At the PBE0-D3(BJ)/SMD//B3LYP-D4 with 12 explicit outer waters level, the aqueous equilibrium [In(H2O)6]³⁺ + C3H6NO3⁻ ⇌ [In(C3H6NO3)(H2O)4]²⁺ + 2 H2O (ligand, in any protonation state: L-serinate) (remark: the same calculation in ωB97M-V/SMD missed its lab check; the method's mean absolute error on like measurements is 2.2 log units) shows a log stability constant (log₁₀ K) at 25 °C of 13.7.

According to PBE0-D3(BJ)/SMD//B3LYP-D4 with 12 explicit outer waters, HO2⁻ binding to [Sc(H2O)7]³⁺ in water to give [Sc(HO2)(H2O)5]²⁺ with release of 2 H2O (ligand, in any protonation state: peroxide) (remark: the same calculation in ωB97M-V/SMD missed its lab check; the method's mean absolute error on like measurements is 2.2 log units) has a log stability constant (log₁₀ K) at 25 °C of 10.8.

At the ωB97M-V/SMD//B3LYP-D4 with 12 explicit outer waters level, the aqueous ligand exchange [GaCl(H2O)5]²⁺ + Cl⁻ → [GaCl2(H2O)4]⁺ + H2O (remark: this method missed its lab check; the method's mean absolute error on like measurements is 1.8 log units) shows a log stability constant (log₁₀ K) at 25 °C of 0.3 and a standard Gibbs free energy of reaction at 25 °C of -1.6 kJ mol⁻¹.

At the DLPNO-CCSD(T)/CBS//B3LYP-D4 plus ωB97M-V/SMD solvation with no outer waters level, the aqueous equilibrium [Ag(H2O)5]⁺ + C2H7NO ⇌ [Ag(C2H7NO)(H2O)]⁺ + 4 H2O (ligand, in any protonation state: ethanolamine) (remark: the same calculation in ωB97M-V/SMD missed its lab check; the method's mean absolute error on like measurements is 9.5 log units; a structure keeps a stray imaginary mode) shows a log stability constant (log₁₀ K) at 25 °C of 10.3.

According to r2SCAN-D4/SMD//B3LYP-D4 with 12 explicit outer waters, the aqueous equilibrium [Pd(H2O)4]²⁺ + C2H7NO ⇌ [Pd(C2H7NO)(H2O)2]²⁺ + 2 H2O (ligand, in any protonation state: ethanolamine) (remark: the same calculation in ωB97M-V/SMD missed its lab check; the method's mean absolute error on like measurements is 1.9 log units; a structure keeps a stray imaginary mode) has a log stability constant (log₁₀ K) at 25 °C of 10.9.

According to DLPNO-CCSD(T)/CBS//B3LYP-D4 plus ωB97M-V/SMD solvation with no outer waters, the aqueous equilibrium [CoF2(H2O)4]⁺ + F⁻ ⇌ [CoF3(H2O)3] + H2O (remark: the same calculation in ωB97M-V/SMD missed its lab check; the method's mean absolute error on like measurements is 9.5 log units) has a log stability constant (log₁₀ K) at 25 °C of 17.1.

At the ωB97M-V/SMD//B3LYP-D4 with no outer waters level, the aqueous equilibrium [Zn(H2O)6]²⁺ + C2H4O7P2⁴⁻ ⇌ [Zn(C2H4O7P2)(H2O)3]²⁻ + 3 H2O (ligand, in any protonation state: 1-hydroxyethane-1,1-diphosphonate) (remark: this method missed its lab check; the method's mean absolute error on like measurements is 8.1 log units) shows a log stability constant (log₁₀ K) at 25 °C of 27.8 and a standard Gibbs free energy of reaction at 25 °C of -158.7 kJ mol⁻¹.

According to DLPNO-CCSD(T)/CBS//B3LYP-D4 plus ωB97M-V/SMD solvation with no outer waters, the aqueous equilibrium [Al(H2O)6]³⁺ + F⁻ ⇌ [AlF(H2O)5]²⁺ + H2O (remark: the same calculation in ωB97M-V/SMD missed its lab check; the method's mean absolute error on like measurements is 9.5 log units) has a log stability constant (log₁₀ K) at 25 °C of 27.6.

At the ωB97M-V/C-PCM//B3LYP-D4 with no outer waters level, the reaction [Cr(H2O)6]³⁺ + Cl⁻ ⇌ [CrCl(H2O)5]²⁺ + H2O in aqueous solution (remark: the same calculation in ωB97M-V/SMD missed its lab check) shows a log stability constant (log₁₀ K) at 25 °C of 14.0.

At the r2SCAN-D4/SMD//B3LYP-D4 with 12 explicit outer waters level, [CdF3(H2O)3]⁻ + F⁻ = [CdF4(H2O)2]²⁻ + H2O (aqueous) (remark: the same calculation in ωB97M-V/SMD missed its lab check; the method's mean absolute error on like measurements is 1.9 log units) shows a log stability constant (log₁₀ K) at 25 °C of -3.1.

According to r2SCAN-D4/SMD//B3LYP-D4 with 12 explicit outer waters, the complexation equilibrium [Pt(H2O)4]²⁺ + C2H2N3⁻ ⇌ [Pt(C2H3N3)(OH)(H2O)2]⁺ + H2O in water (ligand, in any protonation state: 1,2,4-triazole) (remark: the same calculation in ωB97M-V/SMD missed its lab check; the method's mean absolute error on like measurements is 1.9 log units) has a log stability constant (log₁₀ K) at 25 °C of 18.3.

At the r2SCAN-D4/SMD//B3LYP-D4 with no outer waters level, the aqueous complexation reaction [Y(H2O)8]3+ + NH2OH = [Y(NH2OH)(H2O)7]3+ + H2O (ligand, in any protonation state: hydroxylamine) (remark: the same calculation in ωB97M-V/SMD missed its lab check; the method's mean absolute error on like measurements is 8.8 log units) shows a log stability constant (log₁₀ K) at 25 °C of 1.2.

According to ωB97M-V/C-PCM//B3LYP-D4 with no outer waters, the formation of [SrF(H2O)7]⁺ from [Sr(H2O)9]²⁺ and F⁻ in aqueous solution with release of 2 H2O (remark: the same calculation in ωB97M-V/SMD missed its lab check) has a log stability constant (log₁₀ K) at 25 °C of 10.6.

According to ωB97M-V/C-PCM//B3LYP-D4 with no outer waters, C3H6NO3⁻ binding to [Ga(H2O)6]³⁺ in water to give [Ga(C3H6NO3)(H2O)4]²⁺ with release of 2 H2O (ligand, in any protonation state: L-serinate) (remark: the same calculation in ωB97M-V/SMD missed its lab check) has a log stability constant (log₁₀ K) at 25 °C of 30.8.

At the r2SCAN-D4/SMD//B3LYP-D4 with 12 explicit outer waters level, the reaction [Cu(H2O)4]⁺ + I⁻ ⇌ [CuI(H2O)3] + H2O in aqueous solution (remark: the same calculation in ωB97M-V/SMD missed its lab check; the method's mean absolute error on like measurements is 1.9 log units) shows a log stability constant (log₁₀ K) at 25 °C of 5.9.

According to ωB97M-V/C-PCM//B3LYP-D4 with no outer waters, the ligand exchange reaction [Pb(NH3)4(H2O)]²⁺ + NH3 → [Pb(NH3)5]²⁺ + H2O in water (remark: the same calculation in ωB97M-V/SMD missed its lab check) has a log stability constant (log₁₀ K) at 25 °C of 0.1.

According to ωB97M-V/SMD//B3LYP-D4 with 12 explicit outer waters, the aqueous complexation reaction [Ir(H2O)6]3+ + NH2OH = [Ir(NH2OH)(H2O)5]3+ + H2O (ligand, in any protonation state: hydroxylamine) (remark: this method missed its lab check; the method's mean absolute error on like measurements is 1.8 log units) has a log stability constant (log₁₀ K) at 25 °C of 11.0 and a standard Gibbs free energy of reaction at 25 °C of -62.5 kJ mol⁻¹.

According to r2SCAN-D4/SMD//B3LYP-D4 with no outer waters, the reaction [Zn(H2O)6]²⁺ + C4H4O6²⁻ ⇌ [Zn(C4H4O6)(H2O)5] + H2O in aqueous solution (ligand, in any protonation state: L-tartrate) (remark: the same calculation in ωB97M-V/SMD missed its lab check; the method's mean absolute error on like measurements is 8.8 log units) has a log stability constant (log₁₀ K) at 25 °C of 9.6.

According to ωB97M-V/C-PCM//B3LYP-D4 with no outer waters, C5HF6O2⁻ binding to [Al(H2O)6]³⁺ in water to give [Al(C5HF6O2)(H2O)4]²⁺ with release of 2 H2O (ligand, in any protonation state: hexafluoroacetylacetonate) (remark: the same calculation in ωB97M-V/SMD missed its lab check) has a log stability constant (log₁₀ K) at 25 °C of 14.7.

At the r2SCAN-D4/SMD//B3LYP-D4 with no outer waters level, the reaction [Cr(H2O)6]³⁺ + SO4²⁻ ⇌ [Cr(SO4)(H2O)5]⁺ + H2O in aqueous solution (ligand, in any protonation state: sulfate) (remark: the same calculation in ωB97M-V/SMD missed its lab check; the method's mean absolute error on like measurements is 8.8 log units) shows a log stability constant (log₁₀ K) at 25 °C of 21.2.

At the ωB97M-V/C-PCM//B3LYP-D4 with no outer waters level, the aqueous-phase substitution reaction [Au(H2O)2]⁺ + CH4N2S → [Au(CH4N2S)(H2O)]⁺ + H2O (ligand, in any protonation state: thiourea) (remark: the same calculation in ωB97M-V/SMD missed its lab check) shows a log stability constant (log₁₀ K) at 25 °C of 18.1.

At the ωB97M-V/SMD//B3LYP-D4 with 12 explicit outer waters plus a DLPNO-CCSD(T) correction found without them level, the aqueous complexation reaction [Sc(H2O)7]3+ + NH2OH = [Sc(NH2OH)(H2O)6]3+ + H2O (ligand, in any protonation state: hydroxylamine) (remark: the same calculation in ωB97M-V/SMD missed its lab check; the method's mean absolute error on like measurements is 2.3 log units; a structure keeps a stray imaginary mode) shows a log stability constant (log₁₀ K) at 25 °C of 5.3.

According to LC-ωPBE-D3(BJ)/SMD//B3LYP-D4 with no outer waters, the aqueous equilibrium [In(H2O)6]³⁺ + C2F3O2⁻ ⇌ [In(C2F3O2)(H2O)5]²⁺ + H2O (ligand, in any protonation state: trifluoroacetate) (remark: the same calculation in ωB97M-V/SMD missed its lab check; the method's mean absolute error on like measurements is 8.8 log units) has a log stability constant (log₁₀ K) at 25 °C of 5.2.

At the ωB97M-V/C-PCM//B3LYP-D4 with no outer waters level, the aqueous equilibrium [Au(H2O)2]⁺ + C3H2O4²⁻ ⇌ [Au(C3H3O4)(OH)]⁻ + H2O (ligand, in any protonation state: malonate) (remark: the same calculation in ωB97M-V/SMD missed its lab check) shows a log stability constant (log₁₀ K) at 25 °C of 22.1.

At the ωB97M-V/SMD//B3LYP-D4 with 12 explicit outer waters level, the ligand substitution [Cd(H2O)7]²⁺ + C6H5N3 ⇄ [Cd(C6H5N3)(H2O)5]²⁺ + 2 H2O in aqueous medium (ligand, in any protonation state: benzotriazole) (remark: this method missed its lab check; the method's mean absolute error on like measurements is 1.8 log units) shows a log stability constant (log₁₀ K) at 25 °C of 2.2 and a standard Gibbs free energy of reaction at 25 °C of -12.3 kJ mol⁻¹.

At the ωB97M-V/C-PCM//B3LYP-D4 with no outer waters level, the aqueous complexation reaction [Fe(NH3)(H2O)5]3+ + NH3 = [Fe(NH3)2(H2O)4]3+ + H2O (remark: the same calculation in ωB97M-V/SMD missed its lab check) shows a log stability constant (log₁₀ K) at 25 °C of 6.7.

According to ωB97M-V/SMD//B3LYP-D4 with no outer waters, the aqueous-phase substitution reaction [Au(H2O)2]⁺ + NH3 → [Au(NH3)(H2O)]⁺ + H2O (remark: this method missed its lab check; the method's mean absolute error on like measurements is 8.1 log units) has a log stability constant (log₁₀ K) at 25 °C of 15.0 and a standard Gibbs free energy of reaction at 25 °C of -85.8 kJ mol⁻¹.

According to PBE0-D3(BJ)/SMD//B3LYP-D4 with no outer waters, the reaction [In(H2O)6]³⁺ + Cl⁻ ⇌ [InCl(H2O)5]²⁺ + H2O in aqueous solution (remark: the same calculation in ωB97M-V/SMD missed its lab check; the method's mean absolute error on like measurements is 8.8 log units) has a log stability constant (log₁₀ K) at 25 °C of 14.8.

At the ωB97M-V/C-PCM//B3LYP-D4 with no outer waters level, the formation of [Co(C3H2O4)2(H2O)2]²⁻ from [Co(C3H2O4)(H2O)4] and C3H2O4²⁻ with release of 2 H2O in aqueous solution (ligand, in any protonation state: malonate) (remark: the same calculation in ωB97M-V/SMD missed its lab check) shows a log stability constant (log₁₀ K) at 25 °C of 14.7.

At the ωB97M-V/SMD//B3LYP-D4 with 12 explicit outer waters level, the aqueous equilibrium [In(H2O)6]³⁺ + C6H6NO6³⁻ ⇌ [In(C6H6NO6)(H2O)3] + 3 H2O (ligand, in any protonation state: nitrilotriacetate) (remark: this method missed its lab check; the method's mean absolute error on like measurements is 1.8 log units) shows a log stability constant (log₁₀ K) at 25 °C of 24.0 and a standard Gibbs free energy of reaction at 25 °C of -136.8 kJ mol⁻¹.

According to r2SCAN-D4/SMD//B3LYP-D4 with no outer waters, the aqueous equilibrium [Fe(H2O)6]³⁺ + C10H12N2O8⁴⁻ ⇌ [Fe(C10H12N2O8)(H2O)]⁻ + 5 H2O (ligand, in any protonation state: ethylenediaminetetraacetate) (remark: the same calculation in ωB97M-V/SMD missed its lab check; the method's mean absolute error on like measurements is 8.8 log units; a ligand is largely a radical, so the oxidation state is only formal) has a log stability constant (log₁₀ K) at 25 °C of 73.9.

According to ωB97M-V/SMD//B3LYP-D4 with 12 explicit outer waters, the aqueous-phase reaction of [Cu(H2O)4]⁺ with CH3O3S⁻ giving [Cu(CH3O3S)(H2O)3] + H2O (ligand, in any protonation state: methanesulfonate) (remark: this method missed its lab check; the method's mean absolute error on like measurements is 1.8 log units) has a log stability constant (log₁₀ K) at 25 °C of 0.0 and a standard Gibbs free energy of reaction at 25 °C of -0.1 kJ mol⁻¹.